{"compound": "α-silicon nitride", "space_group": "P31c", "system": "substitutional Ir on the Si site (Ir_Si), 6c site, 4-fold coordinated by nitrogen, average site–N distance 1.74 Å", "method": "HSE06", "nearest-neighbour Ir–N distance, charge state +1 [Å]": 1.83, "Ir dopant offset from the lattice site at q = +1 [Å]": 0.34, "nearest-neighbour Ir–N distance, charge state 0 [Å]": 1.86, "Ir dopant offset from the lattice site at q = 0 [Å]": 0.36, "nearest-neighbour Ir–N distance, charge state -1 [Å]": 1.87, "Ir dopant offset from the lattice site at q = -1 [Å]": 0.42}